{"compound": "beta-Si3N4", "space_group": "P63/m", "system": "Cr on Si's site, charge -2, spin 2, about Cs symmetry, nucleus: Si with 4 N at 1.66 to 1.75 Å, 3.11 Å from the atom with the most spin, mean of 2 alike", "method": "HSE06", "remark": "the isotropic part lacks core polarization", "²⁹Si Fermi contact term [MHz]": -8.37, "b(²⁹Si) (A∥ = a + 2b) [MHz]": -0.63}
{"compound": "diamond cubic Si", "space_group": "No. 227", "system": "complex formed by a F interstitial defect and Au at a substitutional site, charge 0, spin 1, about Cs symmetry, nucleus: Si with 4 Si at 2.34 to 2.36 Å, 3.74 Å from the atom with the most spin", "method": "PBEsol on HSE06 geometries", "remark": "the ground state is unsure; the isotropic part lacks core polarization", "²⁹Si Fermi contact term [MHz]": -14.4, "b(²⁹Si) (A∥ = a + 2b) [MHz]": -2.46}